When a thin (010)-oriented layer of Cr2O3 (approx. thickness 8 Å, Al instead of the outermost Cr) is calculated with MS-B86bl, the VBM depth below vacuum is 4.68 eV.
We ran r2SCAN+rVV10 on the (110) surface plane of cubic AcSCl (F-43m) (t_film = 17.2 Å) and found that its VBM depth below vacuum is 5.17 eV.
When the (110) surface of BaAgAsTe3 (P21/m) (3.9 Å film) is calculated with TM, the VBM depth below vacuum is 4.75 eV.
When the (010) surface plane of orthorhombic B5PAs2Sb2 (Imm2) (t_film = 6.9 Å) is calculated with HSE06, the VBM depth below vacuum is 5.25 eV.
We ran r²SCAN on the (010) surface of SrCuCo2F8 (Cmmm) (7.2 Å film) and found that its VBM depth below vacuum is 5.78 eV.
We ran r²SCAN on the (001) surface plane of orthorhombic CaO2 (Immm) (t_film = 9.1 Å) and found that its VBM depth below vacuum is 4.12 eV.
We ran HSE06 on the (010) surface plane of monoclinic MgBeSe2 (Cm) (t_film = 9.6 Å) and found that its VBM depth below vacuum is 6.53 eV.
We ran r2SCAN+D3(BJ) on a 2D slab of rhombohedral GaSF (R3m) (1L) (remark: doubtful) and found that its VBM depth below vacuum is 7.37 eV.